Computed values

| formula | symmetry | case | experiment | theory | remark | result |
|---|---|---|---|---|---|---|
| Al(CH3)2F adsorbed on Al-terminated Ni2Al3(10-11) | - | - | - | rev-vdW-DF2 | - | ΔZPE_ads 0.01 eV; Bader charge on the adsorbate (net) -0.37 e; ΔΦ upon adsorption (1 adsorbate per 1.21 nm²) 0.41 eV; wavenumber of the stiffest harmonic adsorbate mode 2988 cm⁻¹ |
| silicon dangling bond back-bonded to three O atoms with an F atom added, near the interface of SiO2 on silicon(111) | - | 4.8 Å into the amorphous SiO2 from interface 2 | - | HSE06 | one site in one model; the site was built around H, so may be tight; a lower structure may be missing; not checked against measurements | energy required to remove the F atom to a free neutral atom at fixed defect charge 0 6.95 eV; dissociation energy to release a free F atom with the Fermi level at the VBM of Si (positive if bound) 6.94 eV; energy gained on binding a free fluorine atom when the Fermi level lies at silicon mid-gap 6.95 eV; binding energy Eb with respect to a free F atom (EF at the Si CBM, Eb > 0 if bound) 6.95 eV |
| an O vacancy with added NH near the interface of amorphous HfO2 on amorphous InGaZn4O7 | - | 0.2 Å into the amorphous HfO2 from interface 1 | - | HISS | one site in one model; the passivant doesn't stay bonded at the defect; the defect moves or rebonds away from this site; a nearby site is lower; a lower state of another sort isn't counted; includes a wider rearrangement of the stack; an unsure charge correction; the same calculation in HSE06 missed its lab check | Et − Ev (+6/+5), a-InGaZn4O7 1.39 eV |
| oxygen vacancy near the a-Hf0.5Zr0.5O2/a-SiO2 interface | - | 1.3 Å into the amorphous Hf0.5Zr0.5O2 from interface 2, total charge +1, reaction: H in the O vacancy → the vacancy + H on a nearby anion | - | HSE06 | one path at one site in one model; not checked against measurements | forward barrier height 2.63 eV; reverse barrier 0.38 eV; EFS − EIS 2.26 eV |
| monoclinic GaAl7N8 | Cm, no. 8 | Ar_i, an ordered alloy | - | DD-RSH-CAM | the carriers may be the host's own; a lower state may be missing; a charge may not be stable; this method missed its lab check on levels | 0–0 transition energy for electron capture starting from charge state +1 4.15 eV; relaxation energy E_rel (electron capture, initial charge +1) 1.30 eV; avg. phonon energy (e⁻ capture at q = +1) 80 meV; lower bound on the Huang–Rhys factor S for electron capture in charge state +1 16.2; classical CC-diagram barrier to nonradiative electron trapping by a defect of charge +1 1.56 eV; peak photon energy emitted if electron capture by the +1 charge state is radiative 2.85 eV |
| RhCl3* → RhCl2* + Cl* on Rh(111) precovered with 9.9 CO/nm² | - | 1.01 nm² cell | - | RPBE//rev-vdW-DF2 | the top lies below the separated reactants or products | energy of the activated complex relative to the reactant in the gas phase 1.32 eV |
| additional CH3 on Mo(321) already covered with 7.2 CH3/nm² | - | 1.11 nm² cell | - | rev-vdW-DF2 | the search may have missed a lower arrangement of the layer | Bader charge on the adsorbate (net) -0.47 e; change in surface work function after adsorption -0.09 eV; wavenumber of the stiffest harmonic adsorbate mode 2983 cm⁻¹ |
| nonpolar o-phase (Pbcn) Hf0.5Zr0.5O2 (010) film with 6 layers of metal ions and vacuum on both sides | - | indexed on a 4.9 × 5.7 × 5.2 Å cell, Hf and Zr in alternate planes, with 1 H2O taken up on each face per 26 Å² cell | - | r2SCAN+rVV10 | not checked against measurements; it may have no barrier to the lower form; only metastable | surface stress f along the 4.95 Å cell axis (f > 0 for tension) 1.37 N/m; surface stress σs perpendicular to the 4.95 Å cell vector (negative if compressive) 2.49 N/m; surface shear stress magnitude along the 4.95 Å cell vector 3.00 N/m |
| amorphous Ta2O5 with 4.7 OH groups/nm² | - | surface Ta atom (bonded to 5 O, and to O of the adsorbate; 1.9 Å below the adsorbate-free surface's top heavy atom) beside intact adsorbed MoO2Cl2, coverage 0.79 per nm² | - | PBEsol ΔSCF on r2SCAN+rVV10 geometries | its lab check passed, but had no case like this; one small patch, and a learned potential made the glass; the surface is metastable, as it has a lower form; its calibration, in a metal, may not carry over; less sure for a transition metal in a compound | binding energy Eb of the tantalum 4f7/2 level with respect to the vacuum level of the surface without adsorbates (calibrated to one measured line) 30.46 eV |
| hexagonal Ru (11-22) surface | P63/mmc, no. 194 | 16.0 Å slab, relaxed in the 1×1 cell, cut between atomic planes 1.14 Å apart | Ru (hcp, P63/mmc): work function = 4.8 eV (polycrystal) | r2SCAN | - | E_vac − EF 4.61 eV |
| Cu substituting for Ti at the Σ3 (112)[1-10] symmetric tilt grain boundary in rock-salt TiN | - | most stable site, one solute atom per 0.88 nm² | - | r2SCAN | - | shortest Cu-N distance from the solute 2.02 Å; shortest Cu-Ti distance from the solute 2.48 Å; Bader charge of the copper solute 0.45 e; Cu solute Voronoi volume 11.1 Å³ |
| wurtzite AlN | - | Na_Al, charge -1, spin 1/2, about Cs symmetry, nucleus: Al with 4 N at 1.81 to 1.91 Å, 5.12 Å from the atom with the most spin, mean of 2 alike | - | r2SCAN on HSE06 geometries | - | aluminum-27 nuclear quadrupole coupling eQV_zz/h -6.97 MHz; spin-up minus spin-down electron count in the atom's Voronoi cell 0.001 electrons |